r2SCAN+rVV10 run on amorphous SiO2 with 4.1 OH/nm², band of the Si-O stretch of OH bonded to Si (mixed with the motion of the slab's own bonds; the higher in wavenumber of 2 such; one mode per cell) at the reacting site before the step O-H* + O-HfCl3* → (O)2HfCl2* + HCl (earlier: HfCl4 binds at O-H and loses Cl as HCl), 1.5 nm² per periodic cell (remark: not checked against measurements; one small patch, and a learned potential made the glass) finished: absolute IR intensity A per cell (E-field perpendicular to the surface) = 6.3 km/mol
rev-vdW-DF2 run on clean Si(100)-p(2×2) with buckled dimers, band of the symmetric Si-C stretch of CH3 bonded to Si (one mode per cell) at the reacting site after the step SiMe3(NMe2) → SiMe3* + NMe2*, 1.2 nm² per periodic cell (remark: not checked against measurements; the product may have lower forms) finished: absolute IR intensity A per cell (E-field perpendicular to the surface) = 3.2 km/mol
rev-vdW-DF2 run on bare aluminum (111) substrate, band of the Al-Cl stretch of Cl bonded to Al and Mo (mixed with the motion of the slab's own bonds; 3 modes per cell) at the reacting site after the step MoOCl4 → MoOCl3* + Cl*, 1.1 nm² per periodic cell (remark: not checked against measurements; the product may have lower forms) finished: absolute IR intensity A per cell (E-field perpendicular to the surface) = 11 km/mol
DFT (PBEsol) run on H–Ge(100)(2×1) with one Ge–H bond per dimer atom, band of the rock of CH3 bonded to C (mixed with the rock of CH3 bonded to N; the highest in wavenumber of 4 such; 3 modes per cell) at the reacting site after the step Ge-H* + Hf(NEtMe)4 → Ge-Hf(NEtMe)3* + HNEtMe, 1.3 nm² per periodic cell (remark: not checked against measurements; the product may have lower forms; rough, from few k-points) finished: in-plane infrared intensity Ix + Iy per cell = 9.0 km/mol
DFT (PBEsol) run on hydroxyl-terminated bixbyite In2O3(111) with 3.4 bridging OH groups per square nanometer, band of the O-H stretch of OH bonded to three In (3 modes per cell), 1.8 nm² per periodic cell (remark: not checked against measurements; rough, from few k-points) finished: in-plane infrared intensity Ix + Iy per cell = 2.9 km/mol
DFT (PBEsol) run on HfO2(-111) (monoclinic, clean surface), band of the umbrella of CH3 bonded to Si (3 modes per cell) at the reacting site after the step SiMe3(NMe2) → SiMe3* + NMe2*, 1.3 nm² per periodic cell (remark: not checked against measurements; the product may have lower forms; rough, from few k-points) finished: in-plane infrared intensity Ix + Iy per cell = 110 km/mol
DFT (PBEsol) run on clean Si0.25Ge0.75(001)-2×1, band of the symmetric Si-H stretch of SiH3 bonded to Si (one mode per cell) at the reacting site after the step SiH4(g) → SiH3* + H* (at the two atoms of one dimer (bare Si and bare Si)), 2.5 nm² per periodic cell (remark: not checked against measurements; the product may have lower forms) finished: absolute IR intensity A per cell (E-field perpendicular to the surface) = 15 km/mol
DFT (PBEsol) run on β-Si3N4(0001) covered with NH2 (6.0 nm⁻²) and NH (6.0 nm⁻²), band of the symmetric N-C stretch of CH3 bonded to N (mixed with the rock of CH3 bonded to N; 3 modes per cell) at the reacting site after the step N-H* + Hf(NMe2)4 → N-Hf(NMe2)3* + HNMe2, 1.5 nm² per periodic cell (remark: not checked against measurements; the product may have lower forms; rough, from few k-points) finished: in-plane infrared intensity Ix + Iy per cell = 440 km/mol
DFT (PBEsol) run on hydroxylated α-Al2O3(0001), with 15.3 bridging OH per nm², band of the umbrella of SiH3 bonded to O (one mode per cell) at the reacting site after the step O-H* + SiH3(NSi2H6) → O-SiH3* + disilazane, 1.4 nm² cell (remark: not checked against measurements; the product may have lower forms) finished: absolute IR intensity A per cell (E-field perpendicular to the surface) = 87 km/mol
r2SCAN+rVV10 run on GaN(0001), with OH on three in four of the top Ga atoms and H2O on the rest, band of the torsion of OH bonded to Ga (the 4th highest in wavenumber of 4 such; one mode per cell), 1.0 nm² cell (remark: not checked against measurements; the slab has an unscreened polarization field) finished: absolute IR intensity A per cell (E-field perpendicular to the surface) = 1.2 km/mol
rev-vdW-DF2 run on bare ruthenium (0001) substrate, band of the wag of CH2 bonded to C and three Ru (mixed with the twist of CH2 bonded to C and three Ru; antisymmetric deformation of CH3 bonded to C; one mode per cell) at the reacting site before the step Et* + H* → C2H6 (earlier: C2H6 dissociates at a bond to H), 1.0 nm² per periodic cell (remark: not checked against measurements) finished: absolute IR intensity A per cell (E-field perpendicular to the surface) = 1.3 km/mol
DFT (PBEsol) run on clean AlN(10-10), band of the N-H stretch of NH bonded to three Al (one mode per cell) at the reacting site after the step N2H4(g) → N2H3* + H* (at two bonded surface atoms (bare Al and bare N)), 1.2 nm² cell (remark: not checked against measurements; the product may have lower forms; rough, from few k-points) finished: in-plane infrared intensity Ix + Iy per cell = 5.4 km/mol